Simulation summary

Task: estimate the rev-vdW-DF2 result for the band of the C-O stretch of CO bonded to Ru (the lower in wavenumber of 2 such; one mode per cell) at the reacting site after the step O-H* + RuCpEt(CO)2 → O-Ru(C5H5)(CO)2* + C2H6 on α-cristobalite SiO2(101) with 4.9 single silanols per nm² (1.6 nm² cell) (remark: not checked against measurements; the product may have lower forms).
Answer: infrared intensity (per cell, field normal to the surface) 56 km/mol